* low-density amorphous InGaZnO4 (4.75 g/cm³), Ga atom (neighbours O at 1.84, 1.84 and 1.87 Å; H at 1.56 Å; nearest metal In at 2.99 Å; 1.56 Å from the defect) at interstitial H (charge -1; as H on metal; nearest metals Ga at 1.6 Å, Ga at 2.0 Å, Ga at 2.8 Å, Zn at 3.3 Å and In at 3.4 Å): HSE06 on r²SCAN geometries (remark: such values missed their lab check; a learned potential made the glass; usually not the lowest form at this charge) quadrupole interaction constant C_Q of the ⁷¹Ga nucleus 20.4 MHz, quadrupolar asymmetry 0.55
* non-crystalline Ga2O3, Ga atom (bonded to 4 O; 3.89 Å from the defect) at an O vacancy holding one H (charge +1; as H on metal; the missing O was bonded to 3 Ga; nearest metals Ga at 1.9 Å, Ga at 2.2 Å, Ga at 2.3 Å, Ga at 3.3 Å and Ga at 3.7 Å): LAK on r²SCAN geometries (remark: such values missed their lab check; a learned potential made the glass) quadrupole interaction constant C_Q of the ⁷¹Ga nucleus 25.2 MHz